Calculated properties

- AlPt2Pd (space group P4/mmm): EAM (force field) bulk modulus K 229 GPa
- In4SnMgS8 (space group R3m), neutral vacancy on the sulfur sublattice (V_S) (next to 2 In, 1 Mg and 1 Sn), 28-atom host supercell, chemical potentials taken from the elemental phases: HSE (remark: doubtful: it includes the strain energy of another functional's geometry) energy of formation 1.63 eV